With MACE-MPA-0 (machine-learned potential), we obtain for the lanthanum copper oxide LaCuO₂ (Pmma) a ΔE_f of -2.2 eV/atom.
With HSE06, we obtain for Co2HfGa (P4/mmm) (-1.5% biaxial strain in the (001) plane) (remark: without LO-TO splitting) a highest Γ-point phonon frequency of 258 cm^-1.
With r²SCAN, we obtain for the Pt-Ag-Ti-Cu compound Pt₄AgTiCu₄ (Pmmm) (-4.5% biaxial strain parallel to (100), zero out-of-plane strain) a mean density of states in a window of roughly ±0.2 eV centred on E_F of 0.423 states/eV per atom, a strain-induced change in total energy of 87.44 meV atom⁻¹ and an average in-plane stress (tensile positive) of -25.27 GPa.
Calculations on the magnesium zinc telluride MgZn₂Te₃ (P31m) with r²SCAN yield a theoretical minimum direct band gap of 1.829 eV.